{"formula": "Ta₃Nb₄Ru intermetallic", "sg": "P4/mmm, #123", "xc": "r²SCAN", "width of the hyperbolic frequency range [eV]": 0.00, "average imaginary part of the interband relative permittivity (800–2500 nm)": 44}
{"formula": "cesium rubidium copper selenide (CsRbCu₂Se₂)", "sg": "P2₁/m, #11", "xc": "r2SCAN+rVV10", "electron density-of-states effective mass [m₀]": 0.59, "conduction-band effective DOS at 300 K [cm⁻³]": 1.2e+19, "spacing of the two lowest CBs [eV]": 0.10, "effective mass of holes [m₀]": 0.67, "hole density-of-states effective mass [m₀]": 2.8, "VB effective density of states at 300 K [cm⁻³]": 1.2e+20}
{"formula": "PdNa₂IBr₆", "sg": "P1, #1", "xc": "r2SCAN+rVV10", "energy above the convex hull [meV atom⁻¹]": 82, "cohesive energy Ec [eV atom⁻¹]": 2.50, "density ρ [g/cc]": 4.10, "formation energy with SOC [eV atom⁻¹]": -0.795}
{"formula": "PdZr3S6", "sg": "R-3", "xc": "r²SCAN", "interband ε2 at 0.5 eV": 16, "interband ε2 at 0.75 eV": 14, "interband ε2 at 1 eV": 13, "interband ε2 at 1.25 eV": 15, "interband ε2 at 1.5 eV": 12, "interband ε2 at 2 eV": 5.9}
{"formula": "SrLa2Se4", "sg": "Fd-3m", "xc": "r2SCAN+rVV10", "minimum Sr–Se interatomic distance [angstrom]": 2.98, "minimum La–Se interatomic distance [angstrom]": 3.01}
{"formula": "La₂Zn₄Ga₃Sn intermetallic", "sg": "P4̄m2, #115", "xc": "r²SCAN", "calculated bandgap energy [eV]": 0.00}
{"formula": "RaB2H6", "sg": "R3m", "xc": "r2SCAN+rVV10", "conduction-band effective mass parallel to the ab plane [m₀]": 0.67, "electron mass parallel to the c-axis [m₀]": 5.0}
{"formula": "Tb2OSeF2", "sg": "P63/m", "xc": "r²SCAN", "number of electrons in occupied 2p states per F atom": 5.6, "occupied F 2p band centre relative to the VBM [eV]": -5.67}